First-principles data

## HCl-covered 4H-SiC(11-20) (11.2 HCl per nm², starting from the bare surface), 1.07 nm² cell
HSE06//r2SCAN+rVV10 results
remark: a rebuilt layer, which a real surface needn't reach; r2SCAN+rVV10 missed its lab check on level shifts
highest occupied level of the slab's upper half (relative to vacuum): -7.68 eV
lowest unoccupied level of the slab's upper half (relative to vacuum): -3.69 eV

## hydroxylated monoclinic ZrO2(001), with 7.5 bridging OH per nm², after replacing 3.7 OH per nm² by F, 1.07 nm² cell
HSE06//r2SCAN+rVV10 results
highest occupied level of the slab's upper half (relative to vacuum): -8.61 eV
lowest unoccupied level of the slab's upper half (relative to vacuum): -3.07 eV

## GaN(10-10) whose top Ga and N atoms each bear one F and one H respectively, after adsorbing 6.1 HF per nm², 0.99 nm² cell
r2SCAN+rVV10 results
remark: a rebuilt layer, which a real surface needn't reach
highest occupied level of the slab's upper half (relative to vacuum): -8.78 eV
lowest unoccupied level of the slab's upper half (relative to vacuum): -5.77 eV

## TiO2-terminated tetragonal SrTiO3 (001), bare before modification, with 0.8 O/nm² substituted by 2 Cl each, 1.21 nm² cell
HSE06//r2SCAN+rVV10 results
highest occupied level of the slab's upper half (relative to vacuum): -7.28 eV
lowest unoccupied level of the slab's upper half (relative to vacuum): -4.15 eV